{"compound": "AlVAc2O6", "space_group": "Fm-3m", "system": "Pb substitutional on Al (Pb_{Al}), 1 out of 4", "method": "PBEsol", "remark": "doubtful: the cell isn't fully relaxed", "energy of substitution [eV]": 9.91}
{"compound": "wolframite-type ScNbO4", "space_group": "P2/c", "system": "S substituting for O (next to 1 Nb and 2 Sc), 1 in 16", "method": "r2SCAN", "energy of substitution [eV]": 4.44}
{"compound": "Mg2SiO4", "space_group": "Cmc21", "system": "Se substituting for Mg (6-fold site), 1 in 20", "method": "HSE06", "energy of substitution [eV]": 8.50}
{"compound": "IrCa4O6", "space_group": "R-3c", "system": "S substitutional on O (SO), 1 out of 24", "method": "r2SCAN", "energy of substitution [eV]": 2.63}
{"compound": "Zn6Sr5", "space_group": "C2/m", "system": "Mg substitutional on Zn (MgZn) (site 3 of 3), 1 out of 18", "method": "r2SCAN+D3(BJ)-ATM", "energy of substitution [eV]": 0.60}
{"compound": "TiSn2O4", "space_group": "P42/mbc", "system": "Mn substitutional on Ti (MnTi), 1 out of 4", "method": "PBEsol", "energy of substitution [eV]": 4.17}
{"compound": "ordered GeS0.25Te0.75", "space_group": "Cm", "system": "P substitutional on Te (PTe) (site 1 of 4), 1 out of 12", "method": "WC", "remark": "doubtful: it includes the strain energy of another functional's geometry", "energy of substitution [eV]": 0.66}
{"compound": "FePd7", "space_group": "Fm-3m", "system": "Ru substituting for Fe, 1 in 4", "method": "MACE-MPA-0 (machine-learned potential)", "energy of substitution [eV]": 1.17}
{"compound": "Ta3Si", "space_group": "P1", "system": "Nb substituting for Ta (4-fold site), 1 in 24", "method": "WC", "remark": "doubtful: it includes the strain energy of another functional's geometry", "energy of substitution [eV]": -0.02}
{"compound": "VBaO3Cl", "space_group": "Pnma", "system": "F substitutional on O (F_{O}) (2-fold site), 1 out of 24", "method": "HSE06", "energy of substitution [eV]": -1.04}
{"compound": "CaCuF5", "space_group": "C2/c", "system": "Y substituting for Ca, 1 in 4", "method": "HSE06", "remark": "not the ground state", "energy of substitution [eV]": -4.39}
{"compound": "vanadium dioxide(R)", "system": "Rh substitutional on vanadium (Rh_{V}), 1 out of 8", "method": "r2SCAN", "energy of substitution [eV]": 4.68}
{"compound": "Nb6Mg3O11", "space_group": "P-3m1", "system": "Rh substitutional on Mg (RhMg) (4-fold site), 1 out of 6", "method": "SOGGA", "energy of substitution [eV]": 6.47}
{"compound": "Bi2ScNaO6", "space_group": "R3", "system": "Sb substitutional on Bi (SbBi) (site 1 of 2), 1 out of 8", "method": "HSE06", "remark": "doubtful: it includes the strain energy of another functional's geometry", "energy of substitution [eV]": -2.54}
{"compound": "Al4Pd4Ca3", "space_group": "I-42m", "system": "Pt substitutional on Pd (PtPd), 1 out of 12", "method": "HSE06", "energy of substitution [eV]": -0.58}
{"compound": "CoSi4", "space_group": "P3121", "system": "Sn substitutional on Si (SnSi) (site 2 of 3), 1 out of 24", "method": "PET-MAD-S 1.6 (machine-learned potential)", "energy of substitution [eV]": 1.05}